First-principles data

Calculations on the oxidative attack of aqueous H<sub>2</sub>O<sub>2</sub>, accompanied by the H<sub>3</sub>O⁺ ion, on the In–P bond of the In(OH)<sub>2</sub>(H<sub>2</sub>O)-PH<sub>2</sub> cluster representing InP (3 additional explicit water molecules, 1 M preassociated etchant, stepwise oxidation) with ωB97M-V/SMD//B3LYP-D4 (remark: this method missed its lab check; includes the metal's uptake of water; the metal may hold too few waters) yield a ΔG(separated reactants → reactant complex) at 25 °C of -51.9 kJ/mol, a Gibbs energy of the first intermediate relative to the separated reactants (with the bond whole and no new group other than water on the metal after the oxidant has split, 25 °C) of -358.7 kJ/mol, a Gibbs energy of the second intermediate relative to the separated reactants (with the bond whole and a new group other than water on the metal after the oxidant has split, 25 °C) of -356.1 kJ/mol, a ΔG(isolated reactants → TS3) at 25 °C with the In-O bond forming in TS3 of -345.2 kJ/mol, a Gibbs energy of the third intermediate relative to the separated reactants (with the bond whole and a new group other than water on the metal after the oxidant has split, 25 °C) of -362.9 kJ/mol and a G(TS4) − G(separated reactants) for In-P cleavage at 25 °C of -336.8 kJ/mol.

Calculations on one Au atom on a free-standing octahedral (1T) TiS<sub>2</sub> monolayer missing one S atom from the upper face and a nearest S atom from the lower face with RPBE on r2SCAN+rVV10 geometries (remark: the same calculation in r2SCAN+rVV10 missed its lab check; the empty opening is metastable) yield an E<sub>sheet</sub> + E<sub>free</sub> atom − E<sub>sheet</sub>+atom at the most stable site of 2.39 eV, an E<sub>TS</sub> (through-sheet penetration, free atom = 0) of -0.90 eV, a ΔE<sub>min</sub> (ref. adatom on pristine sheet) of -1.52 eV and a relative energy of the pass-through transition state (zero: adatom on pristine sheet) of -0.03 eV.

With r2SCAN+rVV10, we obtain for a short-circuited TiN(111)/Hf<sub>0.5</sub>Zr<sub>0.5</sub>O<sub>2</sub>(001)/TiN(111) capacitor with a polar Pca2_1 film and Ti-terminated electrodes (8 cation planes thick, ordered alloy, rock-salt TiN strained to fit the film, abrupt single-domain model, polarization counted from cubic fluorite, with 1/6 O removed for each outermost cation at its top interface, polarized toward the top interface) (remark: not checked against measurements; a band edge is near the Fermi level in r2SCAN+rVV10, so carriers may spill into the film) an E<sub>z</sub> in the film (+z along the out-of-plane polarization) of -3.2 MV/cm.

Calculations on a freestanding 1.22-nm-thick (100)-oriented thin film of cubic PtAl (P2<sub>1</sub>3) (10 atomic planes, top and bottom Al/Pt-terminated and truncated 0.92 Å above the next Al/Pt plane) with RPBE on rescaled r2SCAN geometries (remark: not checked against measurements) yield an excess energy with respect to bulk at 0 K of 0.188 eV/atom and an excess energy per unit nominal surface area at 0 K of 1.23 J/m2.

Calculations on the reaction Ru(CH3)Cp(CO)2(g) + 16 O3(g) → Ru(s) + 6 CO2(g) + 2 CO(g) + 16 O2(g) + 4 H2O(g) with ωB97M-V with measured sublimation enthalpies (remark: this method missed its lab check) yield an enthalpy of reaction at 298 K of -64.68 eV.

With scalar-relativistic PBE0, we obtain for the Be + Ge system (two neutral atoms in free space) (lowest-energy state found, zero impact parameter, as a function of c.m. collision energy) (remark: not checked against measurements) a r<sub>min</sub>(E = 1000 eV) of 0.3066 Å and a r<sub>min</sub>(E = 3000 eV) of 0.1855 Å.

Calculations on the etch step *W + *F → WF(g) (the W is an adatom, and takes F from the terrace) on W(110) with 0.9×10¹⁴ cm⁻² F adsorbed on the terrace (1.13 nm² surface cell) with RPBE//r2SCAN+rVV10 (remark: not checked against measurements; a higher saddle may lie on the way; a structure isn't fully relaxed; the saddle may be that of another motion) yield a reverse barrier from the adsorbed products of 0.23 eV.

Calculations on the Co(OAc) + OAc dissociation channel of the isolated Co(OAc)<sub>2</sub> molecule with B2GP-PLYP-D3(BJ)//ωB97X-D3(BJ) (remark: not checked against measurements; spin-contaminated; an electronic state is unsure) yield a BDE(0 K) of 5.18 eV.

With r2SCAN-D4//ωB97X-D3(BJ), we obtain for the gas-phase dissociation RuCp(SiH3)(CO) → Ru(SiH3)(CO) + Cp (remark: not checked against measurements) a BDE(0 K) of 4.12 eV.

Calculations on orthorhombic Pca2_1 HfO<sub>2</sub>:Al (6.25% of cation sites) with compensating vacancies on 1.56% and additional uncompensated vacancies on 3.12% of the O sites (stress-free, Hf<sub>30</sub>Al<sub>2</sub>O<sub>61</sub> SQS supercell, one configuration) with r2SCAN+rVV10 (remark: not checked against measurements) yield a B<sub>VRH</sub> of 219 GPa and an arithmetic mean of the Voigt and Reuss shear moduli of 104 GPa.

With PBEsol on r2SCAN geometries, we obtain for ruthenium interstitial in amorphous Ta<sub>50</sub>C<sub>25</sub>N<sub>25</sub> (inserted into the largest voids, then relaxed, average over sites) (remark: the same calculation in r2SCAN missed its lab check; a learned potential made the glass; the glass settled further at some sites; single hops understate the barrier to diffusion) a minimum single-hop barrier of 2.03 eV and a solution energy at the saddle point of the lowest-barrier hop, relative to bulk Ru of 2.14 eV.

With r2SCAN + T-matrix, we obtain for Sb<sub>B</sub> in zinc blende BP (charge state +2) (remark: not checked against measurements) a frequency of resonant phonon scattering of 3.8 THz.

With RPBE on r2SCAN geometries, we obtain for dissolved Mo in Ta4N3 (I4/mmm) (an ordered alloy, rich limits set by the pure elements or spontaneous vacancies, ignoring other compounds) (remark: the same calculation in r2SCAN missed its lab check) an equilibrium activation energy for diffusion by the Ta vacancy mechanism, relative to its most stable site (Ta-rich limit) of 4.37 eV and an equilibrium activation energy Q for diffusion via Ta vacancies in the N-rich limit, measured from its lowest-energy site of 4.28 eV.

With r2SCAN meta-GGA, we obtain for an O atom (bonded to 4 Zn; 3.54 Å from the defect) at an O vacancy holding one H (charge -1; as H on metal; the missing O was bonded to 2 In and 2 Zn; nearest metals Zn at 1.9 Å, Zn at 2.0 Å, In at 2.2 Å, In at 2.4 Å and Zn at 3.3 Å) in non-crystalline In-Zn oxide of metal composition In:Zn = 1:2 (remark: such values missed their lab check; a learned potential made the glass; it may ionize in a larger cell; metals trap two of the electrons, and in HSE06 such forms are almost never as stable as charge +1) a NQCC C_Q for ¹⁷O of 1.60 MHz and an asymmetry parameter of the nuclear quadrupole interaction of 0.71.

With PW6B95-D3(BJ)//ωB97X-D3(BJ), we obtain for the reactant complex of the gas-phase abstraction Ru(CH2CHCHCH2)(PhEt) + Cl → Ru(cyclo[C(CHCH3)CHCHCHCHCH])(CH2CHCHCH2) + HCl (doublet; PhEt: ethylbenzene) (remark: not checked against measurements) a H(298 K) − ΣH(free reactants, 298 K) of -170.6 kJ/mol.

With transition-state theory on rev-vdW-DF2//r2SCAN+rVV10, we obtain for the reaction Hf(OiPr)4 → Hf(OiPr)3* + OiPr* (Hf(OiPr)4 = tetraisopropoxohafnium) at a full inhibitor layer of aniline (bound by aniline → C6H6N* + ½ H2; 5.4 per nm²), less one molecule per cell, on bare Cu(111) (1.48 nm² cell, gas at 10 Pa) (remark: not checked against measurements; from a constrained structure, not a true saddle; the final products' energy is unknown; with estimated vibrations) a log10 of the net turnover frequency in s⁻¹ at 150 °C, neglecting competing reactions of -37.4, a log10 of the net turnover frequency in s⁻¹ at 250 °C, neglecting competing reactions of -31.1 and a log10 of the net turnover frequency in s⁻¹ at 350 °C, neglecting competing reactions of -26.7.

Calculations on the nearest metal to an H on metal at an O vacancy holding two H (charge 0) in amorphous Ga-Zn oxide (Ga:Zn = 5:1) with LAK on r2SCAN geometries (remark: such values missed their lab check; a learned potential made the glass) yield an average magnitude of C_Q(⁷¹Ga) over 4 such Ga sites of 17.6 MHz, a min abs(C_Q) of ⁷¹Ga for 4 sites with Ga as that atom of 11.2 MHz, an absolute ⁷¹Ga C_Q (highest of 4 sites where that metal is Ga) of 26.0 MHz and a 1σ scatter in the magnitude of C_Q(⁷¹Ga) over 4 sites occupied by Ga of 6.4 MHz.

With transition-state theory on HSE06-D3(BJ)//r2SCAN+rVV10, we obtain for bis(cyclopentadienyl)dihydridomolybdenum adsorbed on amorphous MoO3 with 4.1 OH per nm² (a model of molybdenum's native oxide) (1.46 nm² cell, gas at 10 Pa) (remark: not checked against measurements; one patch of a glass that a learned potential made) a log10(θ) at adsorption-desorption equilibrium for the intact molecule, 250 °C, reactions ignored of 0.0.

With r2SCAN+rVV10, we obtain for the wurtzite polymorph of Al<sub>0.83</sub>Sc<sub>0.17</sub>N with 2.08 vacancies per 100 cation sites charge-balanced by 2.08 vacancies per 100 N sites (stress-free, Al<sub>39</sub>Sc<sub>8</sub>N<sub>47</sub> SQS supercell, one configuration) a density ρ of 3.263 g/cm^3, an effective polar phonon frequency normal to the c axis of 625 cm^-1 and an effective polar phonon frequency along c of 526 cm^-1.

With PBE0-D3(BJ)//ωB97X-D3(BJ), we obtain for the homogeneous gas reaction Al(C<sub>2</sub>H<sub>5</sub>)<sub>3</sub> + OH → Al(C<sub>2</sub>H<sub>4</sub>)(C<sub>2</sub>H<sub>5</sub>)<sub>2</sub> + H<sub>2</sub>O (abstraction route) (remark: the same calculation in ωB97M-V missed its lab check on activation energies; the saddle lies below the separated products) an enthalpy of the doublet transition state relative to the separated reactants at 298 K of -178.6 kJ/mol.

With PBEsol on r2SCAN geometries, we obtain for As substituting for C at the (110) antiphase boundary in cubic SiC (F-43m) (after in-plane rigid-body translation from the ideal configuration, in the +1 charge state) (remark: not checked against measurements; the reference site may not be converged) an E<sub>seg</sub> at the site nearest the fault plane, negative for binding of -1.328 eV.

Calculations on Fe<sub>i</sub> in monoclinic ordered Ga<sub>0.125</sub>Al<sub>0.875</sub>N (Cm) (ordered alloy) with DD-RSH-CAM (remark: a lower state may be missing; less sure for a partly filled d or f shell; a charge may not be stable; this method missed its lab check) yield a transition level (-2/0) above E<sub>v</sub> of 5.83 eV and a transition level (-2/0) below E<sub>c</sub> of 0.16 eV.

Calculations on the I3 (T2) stacking fault on (0001) in InP (P63mc) with PBEsol on r2SCAN geometries (remark: not checked against measurements) yield a fault energy per unit area of -23.0 mJ/m².

With r2SCAN on r2SCAN+rVV10 geometries, we obtain for a Cl atom (bonded to 3 Pd of the surface) of the adsorbed product of the step MoO2Cl2 → MoO2Cl* + Cl* on bare Pd(111) (coverage 0.95 per nm²) (remark: the product may have lower forms) an atoms-in-molecules (AIM) charge on Cl in the ground state of -0.38 e, a Bader charge on Cl in the core-hole state, including the charge of the hole of 0.01 e and a ΔN<sub>Bader</sub> of the adsorbate (core-hole state minus ground state, overestimates charge transfer) of 0.65.

With LAK on r2SCAN geometries, we obtain for a Zn atom (neighbours O at 1.90, 1.95, 2.05 and 2.07 Å; nearest metal Zn at 2.83 Å; 4.55 Å from the defect) at an O vacancy (charge +1; the missing O was bonded to 1 In, 2 Ga and 1 Zn; nearest metals Ga at 1.7 Å, Zn at 2.2 Å, In at 2.6 Å, Ga at 2.8 Å and Ga at 3.1 Å) in amorphous InGaZnO_x (In/Ga/Zn molar ratio 1/3/6) (remark: a learned potential made the glass; this form is never the stable one in HSE06) a site-projected s spin magnetisation (PAW sphere) of 0.004 electrons, a spin-up minus spin-down p occupancy of the atom's PAW sphere of 0.002 electrons and a d component of the site-projected spin magnetisation (PAW sphere) of 0.001 electrons.

Calculations on wurtzite GaN with 12.5% Sr and 12.5% Hf on the cation sublattice (zero stress, single Ga<sub>36</sub>Sr<sub>6</sub>Hf<sub>6</sub>N<sub>48</sub> SQS, monodomain state) with HSE06 hybrid DFT (remark: not checked against measurements) yield a stiffness coefficient C11 of 256 GPa, a stiffness coefficient C12 of 120 GPa, a stiffness coefficient C13 of 102 GPa, a stiffness coefficient C33 of 257 GPa and a stiffness coefficient C44 of 70 GPa.

With r2SCAN+rVV10, we obtain for the reaction O-H* + WCl5 → O-WCl4* + HCl at a full inhibitor layer of acetylacetone (enol) (bound by Hacac + OH* → C5H7O2* + H2O; 3.6 per nm²), less one molecule per cell, on amorphous Al2O3 with 7.2 OH per nm² (1.11 nm² cell) (remark: not checked against measurements; one patch of a glass that a learned potential made; the slab has a lower form; the top may be a constrained point on the way into the layer) a transition-state level, with the zero of energy at the separated reactants of -0.65 eV and a transition-state destabilization by the inhibitor (positive if raised), inhibited minus uninhibited surface at their respective best sites of 0.75 eV.

With rev-vdW-DF2, we obtain for ZrCl<sub>4</sub> on an otherwise clean Ni(111) surface (coverage 1.20 × 10¹⁴ cm⁻², molecular state) (remark: the same calculation in r2SCAN+rVV10 missed its lab check) an adsorption energy, defined as E(adsorbate/surface) − E(surface) − E(free adsorbate) of -1.95 eV.

With r2SCAN meta-GGA, we obtain for polar o-ZrO<sub>2</sub> with 6.25% of the cations replaced by Sr and 3.12% of the O sites left vacant as compensation ((001) film, 0% biaxial strain, Zr<sub>30</sub>Sr<sub>2</sub>O<sub>62</sub> SQS cell, single domain, axis 1 = long axis, axis 3 ∥ P (fluorite reference)) (remark: not checked against measurements) a stiffness coefficient C11 of 320 GPa, a stiffness coefficient C22 of 334 GPa, a stiffness coefficient C33 of 343 GPa, a stiffness coefficient C23 of 112 GPa, a stiffness coefficient C13 of 100 GPa and a stiffness coefficient C12 of 124 GPa.

Calculations on the gas-phase dissociative ionization e⁻ + SiF3(OEt) → SiF2(OEt) + F⁺ + 2 e⁻ with CCSD(T)//ωB97X-D3(BJ) (remark: not checked against measurements) yield a thermochemical reaction threshold ΔE(0 K) of 24.43 eV.

Calculations on the gas-phase dissociation ZrCl3(OCH2CF3) → ZrCl3 + OCH2CF3 with B2GP-PLYP-D3(BJ)//ωB97X-D3(BJ) (remark: not checked against measurements) yield a BDE(0 K) of 5.12 eV.

Calculations on mode I cleavage on (100) in tetragonal MoSi<sub>2</sub> (I4/mmm) (C11b structure, cleaved between layers 1.60 Å apart, both surfaces terminated by Mo and Si) with r2SCAN meta-GGA yield a dangling-bond density of the as-cut surface of 47.9 per nm² and a longitudinal elastic constant normal to the plane of 422 GPa.